DFT results

GGA-PBEsol gives CdMnSSe in Cm (ε$_{biax}$ = -1.5% in the (001) plane) a magnetization M of 1.25 Bohr magnetons per atom.

GGA-PBEsol predicts that AlSc$_4$N$_5$ in I4/m has a bulk modulus B$_0$ of 217 GPa.